crystal  space group  functional  result  experimental value
Hg2Zn5S6Te  R3m  Stillinger-Weber (force field)  second-order elastic constant C44 24.76 GPa; Poisson's ratio ν_H in the Hill approximation 0.349; longitudinal sound velocity v_l (polycrystalline) 5.024 km/s; transverse acoustic velocity v_T in polycrystalline form 2.418 km/s; Debye characteristic temperature from elastic data 286.3 K  -
SbAlNP  R3m  PET-MAD-S 1.6 (machine-learned potential)  second-order elastic constant C44 27.99 GPa  -
ordered AlP0.5As0.5  R3m  PET-OMAD-S (machine-learned potential)  second-order elastic constant C44 34.28 GPa  -
In5GaP6  P-4m2  PET-MAD-S 1.6+D3(BJ) (machine-learned potential)  second-order elastic constant C44 44.93 GPa; Poisson's ratio ν_H in the Hill approximation 0.292; Vickers hardness predicted by an empirical model 5.012 GPa; longitudinal sound velocity v_l (polycrystalline) 4.901 km/s; transverse acoustic velocity v_T in polycrystalline form 2.656 km/s; Debye characteristic temperature from elastic data 304.2 K  -
V4TaC5  I4/mmm  MACE-MPA-0 (machine-learned potential)  second-order elastic constant C44 148.6 GPa; Poisson's ratio ν_H in the Hill approximation 0.249; longitudinal sound velocity v_l (polycrystalline) 8.661 km/s; transverse acoustic velocity v_T in polycrystalline form 5.004 km/s; Debye characteristic temperature from elastic data 780.1 K  -
MoMnP2  P-3m1  PET-OMat-S (machine-learned potential)  second-order elastic constant C44 204.7 GPa; Poisson's ratio ν_H in the Hill approximation 0.236; longitudinal sound velocity v_l (polycrystalline) 6.844 km/s; transverse acoustic velocity v_T in polycrystalline form 4.023 km/s; Debye characteristic temperature from elastic data 556.7 K  -
ScAuC  P63mc  PET-MAD-S 1.6 (machine-learned potential)  second-order elastic constant C44 58.35 GPa; Poisson's ratio ν_H in the Hill approximation 0.331; longitudinal sound velocity v_l (polycrystalline) 4.159 km/s; transverse acoustic velocity v_T in polycrystalline form 2.091 km/s; Debye characteristic temperature from elastic data 282.4 K  -
Fe3Ir2Co3Ga2  P4mm  MACE-MPA-0 (machine-learned potential)  second-order elastic constant C44 118.7 GPa  -
hexagonal CdTe  -  PET-MAD-S 1.6 (machine-learned potential)  second-order elastic constant C44 11.02 GPa; Poisson's ratio ν_H in the Hill approximation 0.344; longitudinal sound velocity v_l (polycrystalline) 3.134 km/s; transverse acoustic velocity v_T in polycrystalline form 1.530 km/s; Debye characteristic temperature from elastic data 156.1 K  CdTe (F-43m): Debye temperature = 160 K (calorimetric, limit T to 0 K); CdTe (zincblende, F-43m): Poisson's ratio = 0.41, longitudinal speed of sound = 3.35 km/s, transverse speed of sound = 1.7 km/s (300 K)
CaBi2Pb  P4/mmm  PET-OMat-S (machine-learned potential)  second-order elastic constant C44 17.45 GPa; Poisson's ratio ν_H in the Hill approximation 0.384; longitudinal sound velocity v_l (polycrystalline) 2.403 km/s; transverse acoustic velocity v_T in polycrystalline form 1.041 km/s; Debye characteristic temperature from elastic data 111.2 K  -
KLaZrO4  P4/nmm  MACE-MPA-0 (machine-learned potential)  second-order elastic constant C44 35.34 GPa; Poisson's ratio ν_H in the Hill approximation 0.296; longitudinal sound velocity v_l (polycrystalline) 5.496 km/s; transverse acoustic velocity v_T in polycrystalline form 2.961 km/s; Debye characteristic temperature from elastic data 386.2 K  -
Sr3Zr2SnO9  P4/mmm  MACE-MPA-0 (machine-learned potential)  second-order elastic constant C44 71.69 GPa; Poisson's ratio ν_H in the Hill approximation 0.257; longitudinal sound velocity v_l (polycrystalline) 6.962 km/s; transverse acoustic velocity v_T in polycrystalline form 3.980 km/s; Debye characteristic temperature from elastic data 540.1 K  -
PtCoB2  I-4m2  PET-OMat-S (machine-learned potential)  second-order elastic constant C44 21.82 GPa; Poisson's ratio ν_H in the Hill approximation 0.429; longitudinal sound velocity v_l (polycrystalline) 5.253 km/s; transverse acoustic velocity v_T in polycrystalline form 1.848 km/s; Debye characteristic temperature from elastic data 296.2 K  -
Ga8Te2Se3S3  P3m1  MACE-MPA-0+D3(BJ) (machine-learned potential)  second-order elastic constant C44 13.51 GPa  -
chalcopyrite CuGaSe2  -  PET-MAD-S 1.6 (machine-learned potential)  second-order elastic constant C44 38.42 GPa; Poisson's ratio ν_H in the Hill approximation 0.309; longitudinal sound velocity v_l (polycrystalline) 4.275 km/s; transverse acoustic velocity v_T in polycrystalline form 2.246 km/s; Debye characteristic temperature from elastic data 267.3 K  Debye temperature = 275 K (chalcopyrite)
AlSi2NbO8  I-4m2  MACE-MPA-0+D3(BJ) (machine-learned potential)  second-order elastic constant C44 8.63 GPa; Poisson's ratio ν_H in the Hill approximation 0.435  -